SevenNet-0 (machine-learned potential) run on intermetallic Ta3Nb5Pb [Imm2, no. 44] finished: bulk modulus B0 = 155 GPa
DFT (PBEsol) run on uranium oxide U3O8 [Cmmm, no. 65], (100)-oriented surface, 6.9 Å film (remark: doubtful) finished: workfunction = 4.6 eV
r2SCAN meta-GGA run on cobalt nickel boride CoNi3B4 [Cm, no. 8] finished: density of states within about 0.4 eV of the Fermi energy = 0.365 states/eV per atom, mixing energy relative to CoB and NiB in the Cmcm structure = -1.329 meV/atom
HSE06 hybrid DFT run on tungsten molybdenum oxide WMo2O8 [P-3m1, no. 164], 2D form, 1 layer finished: theoretical band gap Eg = 0.0 eV
AM05 run on lanthanum tungsten oxide La2WO6 [P21/c, no. 14], sulfur atom occupying an oxygen lattice site (site 2 of 3), 1 in 24 finished: theoretical largest eigenvalue gap in the neighborhood of the Fermi level = 2.492 eV, theoretical occupied-unoccupied gap = 2.492 eV
DFT-LDA run on lithium zirconium manganese selenide LiZrMn2Se6 [P-3m1, no. 164] finished: density of states within about 0.4 eV of the Fermi energy = 0.547 states/eV per atom, electron spin polarization in an energy window around EF = 8.35 %, maximum atom-resolved spin moment = 3.324 μB
HSE06 hybrid DFT run on intermetallic Ir2In5(001) surface [C2/c, no. 15], 3.8 Å film finished: workfunction = 4.0 eV
r2SCAN+SOC run on intermetallic Ag12InSn3 [P4/mmm, no. 123] finished: density of states within about 0.4 eV of the Fermi energy = 0.313 states/eV per atom
TASK run on zirconium nickel gallium antimonide Zr2Ni2GaSb [I-42d, no. 122], (110)-oriented surface, 10.5 Å film finished: CBM depth below vacuum = 3.4 eV
HSE06 hybrid DFT run on TaMoN [P4/nmm], Ag substituting for Ta, 1 in 8 finished: ΔE_sub = 4.6 eV
HSE06 hybrid DFT run on PbRuTeO6 [P312], neutral Pb interstitial, 27-atom cell, from the pure elements (remark: doubtful: it includes the strain energy of another functional's geometry) finished: E_f = 1.2 eV
HISS run on GaAlNP [Pmc21], (110) surface, 12.1 Å film finished: theoretical smallest direct gap = 2.490 eV
DFT-LDA run on Ga2PAs [R-3m], (11-20) surface, 9.8 Å film finished: ionization potential = 5.1 eV
HISS run on strontium gold phosphide SrAuP [P-6m2, no. 187] finished: density of states within about 0.4 eV of the Fermi energy = 0.105 states/eV per atom
DFT (PBEsol) run on intermetallic W2Pt4Ni3, (100)-cut slab, about 8 Å thick (on the ordered crystal's own axes), with Co for the outermost Ni finished: density of states within about 0.2 eV of the Fermi energy = 0.880 states/eV per atom, electron spin polarization in an energy window around EF = -34.56 %, maximum atom-resolved spin moment = 1.540 μB
DFT-LDA run on intermetallic VPt3Zn2(101) surface [P4/mmm, no. 123], 10.7 Å film finished: density of states within about 0.2 eV of the Fermi energy = 0.544 states/eV per atom